DFT results

ordered In0.8Al0.2Sb (space group I-4m2, no. 119), +0.75% [110]/[001] shear strain / HSE06 / theoretical band gap: 0.60 eV
Al4N3P (space group P-43m, no. 215), +1.5% (001) biaxial strain / HSE06 / theoretical band gap: 0.52 eV
B2Al2NP3 (space group C2, no. 5) / DD-RSH-CAM / theoretical band gap: 0.89 eV
Sc2GeTe (space group R3m, no. 160) / HSE06 / theoretical band gap: 0.00 eV
Ta4NbMo2 (space group Cmmm, no. 65) / r²SCAN / theoretical band gap: 0.00 eV
AlBN2 (space group R3m, no. 160), under 1.5 GPa pressure / SCAN0 / theoretical band gap: 5.57 eV
AuAg3In2 (space group Amm2, no. 38) / r²SCAN / theoretical band gap: 0.00 eV
ordered ZnS0.5Te0.5 (space group P-4m2, no. 115), -0.8% uniaxial strain parallel to [001] / r²SCAN / theoretical band gap: 1.44 eV; vs experiment: unstrained ZnS0.5Te0.5 (alloy): band gap 2.36 eV